We ran DFT (r2SCAN) on the carbon–fluorine complex (C_Si–F_O) in quartz (SiO₂) (space group No. 154) (charge +1, C1 symmetry, local vibrational mode: the 4th highest of 4, mainly a stretch of Si-F, in a phonon gap) (remark: may lie within the host's longitudinal optical band) and found that its proportion of the vibrational mode's kinetic energy localised on the fluorine of the defect is 0.47, its mode KE fraction on one Si (1.59 Å from defect F) is 0.44 and its polar angle θ of the displacement relative to c (defect F) is 68 degrees.
We ran DFT (r2SCAN) on the silicon–copper complex (Si_Hf–Cuᵢ) in monoclinic HfO₂ (space group No. 14) (charge +3, C1 symmetry, local vibrational mode: the only one, mainly a stretch of O-Si) (remark: may lie within the host's longitudinal optical band) and found that its fraction of the mode's kinetic energy on one O atom 1.66 Å from the defect Si atom is 0.62, its proportion of the vibrational mode's kinetic energy localised on the silicon of the defect is 0.27 and its fraction of the mode's kinetic energy on one O atom 1.73 Å from the defect Si atom is 0.02.
We ran DFT (r2SCAN) on C on Si's site next to Sc on Si's site in 4H-SiC (space group P63mc) (4H polytype, charge 0, Cs symmetry, local vibrational mode: the highest of 4, mainly a stretch of C-C) and found that its proportion of the vibrational mode's kinetic energy localised on the carbon of the defect is 0.53, its fractional contribution to the mode kinetic energy from one C neighbor 1.42 Å from the defect's C is 0.43 and its polar angle θ of the displacement relative to c (defect C) is 7 degrees.
When the lithium–lithium complex (Li_Ga–Liᵢ) in wurtzite GaN (space group No. 186) (charge -1, Cs symmetry, local vibrational mode: the 9th highest of 9 found about its light atoms, in a phonon gap) is calculated with DFT (r2SCAN) (remark: further local modes may be missing), the mode KE fraction on one Ga (2.55 Å from defect Li) is 0.04, the mode KE fraction on one Ga (2.33 Å from defect Li) is 0.03 and the tilt of the mode eigenvector away from the c axis at the defect Li lying further from its nearest N neighbour is 35 degrees.
We ran DFT (r2SCAN) on the nitrogen–nitrogen complex (Nᵢ–Nᵢ) in c-Si (charge 0, C2h symmetry, local vibrational mode: the 6th highest of 8, mostly of atoms other than the defect's N and N) and found that its fraction of the mode's kinetic energy on a Si atom 1.73 Å from the defect's N atom (largest fraction among 4 such atoms) is 0.22, its mode KE fraction on one Si at 1.73 Å from defect N (2nd highest of 4 values) is 0.22, its mode KE fraction on one Si at 1.73 Å from defect N (3rd highest of 4 values) is 0.19, its 4th highest kinetic energy distribution (KED) fraction among the 4 silicon atoms 1.73 Å from the defect's nitrogen is 0.19, its fraction of the mode's kinetic energy on a nearby Si atom (larger contribution of 2 such atoms) is 0.03 and its mode kinetic energy fraction on the smaller contributor of 2 nearby Si atoms is 0.03.
We ran DFT (r2SCAN) on the nitrogen–vacancy complex (N_O–V_Al) in θ-Al₂O₃ (space group No. 12) (charge +3, at a 3-fold site of O, Cs symmetry, local vibrational mode: the 2nd highest of 2) and found that its proportion of the vibrational mode's kinetic energy localised on the nitrogen of the defect is 0.61, its fractional contribution to the mode's kinetic energy from the larger contributor of 2 oxygen atoms 1.33 Å from the defect's nitrogen is 0.13, its fraction of the mode's kinetic energy on an O atom 1.33 Å from the defect's N (smaller fraction of 2 such atoms) is 0.13 and its fraction of the mode's kinetic energy on one O atom 1.36 Å from the defect N atom is 0.03.
When the carbon–carbon complex (C_Si–C_Si) in β-Si₃N₄ (charge +1, Cs symmetry, local vibrational mode: the highest of 5, mainly a stretch of N-C) is calculated with DFT (r2SCAN), the mode kinetic energy fraction on the defect C with the shorter nearest-neighbor C–N distance is 0.62, the fraction of the mode's kinetic energy on one N atom 1.37 Å from the defect C atom is 0.26, the fractional contribution to the mode's kinetic energy from the larger contributor of 2 nitrogen atoms 1.41 Å from the defect's carbon is 0.02, the fraction of the mode's kinetic energy on an N atom 1.41 Å from the defect's C (smaller fraction of 2 such atoms) is 0.02 and the polar angle θ of the displacement relative to c (defect C with the smaller minimum C–N distance) is 89 degrees.
We ran DFT (r2SCAN) on the nitrogen–vacancy complex (N_O–V_Ga) in beta-Ga₂O₃ (charge +3, at a 4-fold site of Ga and a 3-fold site of O, C1 but nearly Cs symmetry, local vibrational mode: the 3rd highest of 3, mostly of atoms other than the defect's N) (remark: the defect's name may not fit its relaxed structure) and found that its fraction of the mode's kinetic energy on an O atom 1.34 Å from the defect's N (largest fraction among 3 such atoms) is 0.31, its kinetic energy distribution (KED) fraction for the 2nd most contributing of 3 O atoms located 1.34 Å from the defect N is 0.30, its fraction of the mode's kinetic energy on an O atom 1.34 Å from the defect's N (3rd largest fraction among 3 such atoms) is 0.30 and its proportion of the vibrational mode's kinetic energy localised on the nitrogen of the defect is 0.08.